Simulation summary

With r2SCAN+D3(BJ), we obtain for a (010) slab of Sn₂CuAs₃ [Cc] (t_film = 18.7 Å) a surface energy of 0.82 J/m2.

With HSE12+SOC, we obtain for the (110) surface of RbAuC2 [P4/mmm] (15.8 Å film) (remark: doubtful: it includes the strain energy of another functional's geometry) a surface energy of 0.13 J/m2.

With r2SCAN+SOC, we obtain for a (101) slab of MoW₆ [I4/mmm] (t_film = 9.4 Å) (remark: doubtful: it includes the strain energy of another functional's geometry) a surface energy of 4.19 J/m2.

Calculations on a (110) slab of Pd₂MgSb [Fm-3m] (t_film = 4.6 Å) with hybrid DFT (HSE06) (remark: doubtful: it includes the strain energy of another functional's geometry) yield a surface energy of 0.77 J/m2.

Calculations on a (010) slab of Sn₂CaSe₃ [C2/m] (t_film = 6.3 Å) with DFT (PBEsol) yield a surface energy of 0.65 J/m2.

With DFT (r2SCAN), we obtain for a (110) slab of AgAt [F-43m] (t_film = 11.7 Å) a surface energy of 0.10 J/m2.

With DFT (r2SCAN), we obtain for a (010) slab of V₃S₄ [C2/m] (t_film = 4.8 Å) (remark: not the ground state) a surface energy of 0.83 J/m2.

Calculations on a (110) slab of V₃PN [Cmcm] (t_film = 5.9 Å) with DFT (r2SCAN) yield a surface energy of 2.20 J/m2.

With DFT (PBEsol), we obtain for the (110) surface of ZrRhZnIn [F-43m] (9.1 Å film) a surface energy of 1.55 J/m2.

Calculations on a (110) slab of CuAu₂Ta [P4/mmm] (t_film = 6.2 Å) with BLYP (remark: doubtful: it includes the strain energy of another functional's geometry) yield a surface energy of 1.21 J/m2.

With DFT (PBEsol), we obtain for a (111) slab of PtLi₂H₆ [Fm-3m] (t_film = 3.8 Å) a surface energy of 0.18 J/m2.

Calculations on a (101) slab of PtTe [P4₂/mmc] (t_film = 13.6 Å) with r2SCAN+SOC (remark: doubtful: it includes the strain energy of another functional's geometry) yield a surface energy of 0.57 J/m2.

With DFT (PBEsol), we obtain for a (110) slab of Pt₃Sb₂ [Ibam] (t_film = 22.3 Å) a surface energy of 1.52 J/m2.

With DFT (LDA), we obtain for a (0001) slab of Zn₃Zr [P6₃/mmc] (t_film = 4.3 Å) (remark: doubtful: it includes the strain energy of another functional's geometry) a surface energy of 1.66 J/m2.

Calculations on the (001) surface of SrY2F8 [C2] (10.3 Å film) with DFT (r2SCAN) yield a surface energy of 0.62 J/m2.

With GAM, we obtain for a (001) slab of Cu₅Pt₄ [I4/mmm] (t_film = 3.8 Å) (remark: doubtful: it includes the strain energy of another functional's geometry) a surface energy of 1.59 J/m2.

With DFT (LDA), we obtain for a (010) slab of Ga₂SSeTe [Cc] (t_film = 13.7 Å) (remark: doubtful: it includes the strain energy of another functional's geometry) a surface energy of 0.69 J/m2.

Calculations on a (100) slab of InCuMg₂S₄ [I-42m] (t_film = 14.0 Å) with r2SCAN+D4 (remark: doubtful: it includes the strain energy of another functional's geometry) yield a surface energy of 1.34 J/m2.

With DFT (PBEsol), we obtain for the (11-20) surface of BaPdNiGa [R3m] (4.3 Å film) a surface energy of 1.03 J/m2.

Calculations on a (11-20) slab of Cu₂CaS₂ [P-3m1] (t_film = 11.5 Å) with DFT (LDA) (remark: doubtful: it includes the strain energy of another functional's geometry) yield a surface energy of 0.76 J/m2.

Calculations on a (11-20) slab of Al₃Cu [R-3m] (t_film = 5.6 Å) with EAM (force field) yield a surface energy of 1.17 J/m2.

With DFT (r2SCAN), we obtain for a (100) slab of Hg₂CdSSe₂ [Cmc2₁] (t_film = 12.8 Å) a surface energy of 0.16 J/m2.

With hybrid DFT (HSE06), we obtain for a (100) slab of HgZrS₂ [C2/c] (t_film = 6.2 Å) (remark: doubtful: it includes the strain energy of another functional's geometry) a surface energy of 0.38 J/m2.

With PBEsol+SOC, we obtain for the (100) surface of UPb2 [Cmmm] (4.5 Å film) a surface energy of 0.77 J/m2.